With rev-vdW-DF2 on r2SCAN+rVV10 geometries, we obtain for one Kr atom in hydrogenated amorphous silicon carbonitride (SiCN:H) with 39% H (modelled as Si36N22C28H54) (at one cell's bottleneck, centred 1.09 Å from the nearest atom of the undisturbed glass, closest contact Kr to H 2.51 Å) (remark: not checked against measurements; the glass is a bond-switching model) a barrier to permeation (highest point of the easiest path through the glass, relative to the free gas) of 0.92 eV and a barrier to diffusion (highest point of the easiest path through the glass, relative to the lowest site) of 1.03 eV.
With ωB97M-V//ωB97X-D3(BJ), we obtain for the gas-phase EI fragmentation of SnH2(SiH3) giving [SnH2]⁺ (a loose complex of fragments) + SiH3 + 2e⁻ (remark: not checked against measurements) a thermochemical threshold energy at 0 K of 9.47 eV.
Calculations on the gas-phase reaction Ag(Me-amd) → Ag + Me-amd (Me-amd: N,N'-dimethylacetamidinato) with PBE0-D3(BJ) (remark: not checked against measurements) yield a bond dissociation enthalpy at 298 K of 171.8 kJ/mol and a reaction entropy at 298 K and 1 bar of 125 J/(mol K).
With B2GP-PLYP-D3(BJ)//ωB97X-D3(BJ), we obtain for gaseous WH5 (name: tungsten pentahydride) (remark: not checked against measurements) a vertical ionization energy of 8.72 eV, an adiabatic ionization energy (the cation is rearranged) of 8.53 eV, a vertical electron affinity of 0.88 eV, an adiabatic electron affinity of 1.30 eV and an anion vertical detachment energy of 2.60 eV.
Calculations on the reaction CH3N* → CH2N* + H* on Si-terminated hexagonal MoSi2(10-11) with harmonic transition-state theory on rev-vdW-DF2 (remark: this method missed its lab check on barriers) yield a log10 of the forward rate constant in s⁻¹ (200 °C) of 5.0, a log10 of the forward rate constant in s⁻¹ (300 °C) of 6.4, a log10 of the forward rate constant in s⁻¹ (400 °C) of 7.3 and a log10 of the backward rate constant in s⁻¹ (300 °C, per site at unit coverages) of 8.2.
With ωB97M-V/C-PCM//B3LYP-D4, we obtain for the aqueous cleavage of the Si-O bond of Si(OSiH3)F2-OSiH3 (a cluster model of SiO2) by OH⁻ (3 further explicit waters, etchant at 1 mol/L, associative path) (remark: this method missed its lab check) a Gibbs energy of the reactant complex relative to the separated reactants (25 °C) of 32.1 kJ/mol, a Gibbs energy of the first transition state relative to the separated reactants (Si-O forms and H transfer, 25 °C) of 35.4 kJ/mol, a Gibbs energy of the intermediate relative to the separated reactants (adduct, 25 °C) of -56.2 kJ/mol, a Gibbs energy of the second transition state relative to the separated reactants (Si-O breaks, 25 °C) of 7.0 kJ/mol and a Gibbs energy of the product complex relative to the separated reactants (25 °C) of -47.4 kJ/mol.
With PBEsol ΔSCF on r2SCAN+rVV10 geometries, we obtain for a Si atom (bonded to 2 H and 2 I, and to O of the surface) of intact adsorbed SiH2I2 on Ru(0001)-(2×2) with 0.25 ML of O in hcp sites (θ = 0.99 nm⁻²) (remark: its lab check passed, but had no case like this; at best metastable, as a reacted form is lower) a core-level Si 2p3/2 binding energy (from the Fermi level, calibrated to one measured line) of 100.52 eV.
With r2SCAN+rVV10//rev-vdW-DF2, we obtain for the reaction WOF4(g) + 5 SiH4(g) → WSi2(s) + 2 SiF2(g) + SiO(g) + 10 H2(g) (remark: this method missed its lab check, putting depositions too far uphill) an electronic reaction energy of 0.77 eV, a reaction free energy with each gas at 1 bar (200 °C) of -3.60 eV, a reaction free energy with each gas at 1 bar (300 °C) of -4.42 eV and a reaction free energy with each gas at 1 bar (400 °C) of -5.27 eV.
With CCSD(T)//PBE0-D3(BJ), we obtain for the gas-phase reaction BBr3(CO) → BBr3 + CO a bond dissociation enthalpy at 298 K of -1.7 kJ/mol.
With r2SCAN+rVV10, we obtain for monoclinic (P21/c) Hf0.5Zr0.5O2 with Y on 18.8% of the cation sites and compensating vacancies on 4.69% of the O sites (stress-free, one quasi-random Hf13Zr13Y6O61 cell) an effective coordination number of Y of 6.5, a mean bond length of Y of 2.276 Å, an effective coordination number of Hf of 6.6, a mean bond length of Hf of 2.126 Å, an effective coordination number of Zr of 6.2 and a mean bond length of Zr of 2.122 Å.
With LAK ΔSCF on r2SCAN geometries, we obtain for an O atom (neighbours Ga at 1.84 Å (which has 4 O), Zn at 1.97 Å (4 O), In at 2.08 Å (3 O); 2.93 Å from the defect) at an O vacancy holding one H (charge -1; as H on metal; the missing O was bonded to 1 In and 3 Zn; nearest metals In at 1.6 Å, In at 1.8 Å, Zn at 2.0 Å, Zn at 3.6 Å and In at 3.9 Å) in amorphous InGaZnO4 generated with a cooling rate of 270 K/ps (remark: not checked against measurements; a learned potential made the glass; metals trap two of the electrons, and in HSE06 such forms are almost never as stable as charge +1; includes a lasting rearrangement of the glass; without the cell's charged background, about 0.2 eV higher per unit of positive charge) a core-level O 1s binding-energy shift (relative to its element's mean in the defect-free film) of 0.66 eV.
Calculations on a C atom (bonded to H, 2 C and Ru; C-C 1.43 Å, C-Ru 2.18 Å) of gaseous (2,4-dimethylpentadienyl)(ethylcyclopentadienyl)ruthenium (Ru(EtCp)(dmpd)) (free molecule) with r2SCAN+rVV10 yield a bond length C-H of 1.09 Å.
With r2SCAN+rVV10, we obtain for trisilylamine adsorbed on bare α-quartz SiO2(0001), closed by siloxane bridges (molecular adsorption, coverage 0.70 nm⁻²) a net Bader charge on the adsorbate of 0.03 e and a vacuum level shift on adsorption of 0.09 eV.
With PBE0-D3(BJ)/SMD//B3LYP-D4, we obtain for the aqueous cleavage of the Si-Si bond of Si(SiH3)(NH2)(OH)-SiH3 (a cluster model of silicon with nitrogen) by water (pure water, 3 explicit water molecules added, via the associative pathway) (remark: this method missed its lab check) a Gibbs energy of the reactant complex relative to the separated reactants (25 °C) of 7.8 kJ/mol, a Gibbs energy of the first transition state relative to the separated reactants (Si-O forms and 2 H transfers, 25 °C) of 63.8 kJ/mol, a Gibbs energy of the intermediate relative to the separated reactants (adduct, 25 °C) of 3.4 kJ/mol, a Gibbs energy of the second transition state relative to the separated reactants (Si-Si breaks and H transfer, 25 °C) of 48.2 kJ/mol and a Gibbs energy of the product complex relative to the separated reactants (25 °C) of -86.8 kJ/mol.
Calculations on the gas-phase dissociation Ir(thd)(CO)2 → Ir(CO)2 + thd (thd: 2,2,6,6-tetramethyl-3,5-heptanedionato) with PBE0-D3(BJ)//ωB97X-D3(BJ) (remark: not checked against measurements) yield a bond dissociation energy at 0 K of 4.64 eV.
Calculations on the N(O) defect in monoclinic hafnium oxide (3-fold Hf-coordinated O site, mean distance 2.08 Å, total magnetic moment 1 μB for q = 0 and 0 μB for q = -1, metastable configuration for q = -1) with r²SCAN (remark: one charge is never the lowest (negative U); such energies were too low in their lab check) yield a vertical emission energy if radiative (electron capture at charge 0) of 2.07 eV and a vertical photoionization energy (electron release from charge -1) of 4.19 eV.
With r2SCAN+rVV10, we obtain for the reaction C6H18NSi2* + H2O → SiMe3(NHSiMe3) + OH* at a full inhibitor layer of hexamethyldisilazane (bound by SiMe3(NHSiMe3) → Si2C6H18N* + ½ H2; 2.0 per nm²) on clean W(110) surface (supercell area of 1.48 nm²) (remark: this method missed its lab check on layers' densities and losses; a higher saddle may lie on the way; some of the layer's molecules broke further as it was packed) a transition-state energy (relative to the separated reactants) of 0.33 eV.
With HSE, we obtain for interstitial N in alpha-Ga2O3 in R-3c (with the pure elements as reservoirs) (remark: a lower state may be missing; not checked against measurements) a formation energy with Fermi level in mid gap of 5.73 eV, a most stable charge with Fermi level in mid gap of 3 e, a formation energy with Fermi level at valence band top (charge +3) of -1.23 eV, a formation energy with Fermi level at valence band top (charge 0) of 5.95 eV and a formation energy with Fermi level at valence band top (charge -1) of 9.17 eV.
With HSE06+D3(BJ)//r2SCAN+rVV10, we obtain for a 4-atom ruthenium nucleus on the surface of monolayer MoSe2 (lowest-energy geometry found, no chemical reaction with the support) (remark: the same calculation in r2SCAN+rVV10 missed its lab check) a binding energy per atom against isolated adatoms (positive if bound) of 0.76 eV and a binding energy per atom against free atoms (positive if bound) of 3.14 eV.
Calculations on Fe in Im-3m (in tension along [100], other stresses relaxed) with GGA-PBEsol (remark: functionals differ widely for this metal) yield a true tensile stress (at 1% tensile strain) of 2.00 GPa, a true tensile stress (at 2.5% tensile strain) of 4.66 GPa, a true tensile stress (at 5% tensile strain) of 8.41 GPa, a true tensile stress (at 7.5% tensile strain) of 10.9 GPa, a true tensile stress (at 10% tensile strain) of 12.6 GPa and a true tensile stress (at 12.5% tensile strain) of 14.6 GPa.
Calculations on the isolated neutral Ar–Mo diatomic system (energies in the center-of-mass system, collision at zero impact parameter, lowest state found) with scalar-relativistic MP2 (remark: not checked against measurements) yield a distance of closest approach (at 1 eV) of 2.335 Å, a distance of closest approach (at 3 eV) of 2.017 Å, a distance of closest approach (at 10 eV) of 1.652 Å, a distance of closest approach (at 30 eV) of 1.359 Å, a distance of closest approach (at 100 eV) of 1.051 Å and a distance of closest approach (at 300 eV) of 0.807 Å.
Calculations on gaseous Co(allyl)(CO)⁺ (doublet, cation of: (allyl)(carbonyl)cobalt) with r2SCAN-D4//ωB97X-D3(BJ) yield an electronic energy of the quartet relative to the doublet of 0.46 eV.
Calculations on the gas-phase reaction PtI4 → PtI3 + I with a collision-limit estimate on r2SCAN-D4//PBE0-D3(BJ) (remark: not checked against measurements; the program warned about an electronic state; a species has a lower, rearranged form) yield a log10 of an upper bound on the high-pressure rate constant in s⁻¹ (200 °C) of 0.8, a log10 of an upper bound on the high-pressure rate constant in s⁻¹ (300 °C) of 3.6 and a log10 of an upper bound on the high-pressure rate constant in s⁻¹ (400 °C) of 5.6.
Calculations on the gas-phase dissociative ionization e⁻ + MnI2 → MnI + I⁺ + 2 e⁻ with r2SCAN-D4//ωB97X-D3(BJ) (remark: not checked against measurements; includes a large, rough spin-orbit shift) yield a thermochemical threshold energy at 0 K of 13.62 eV.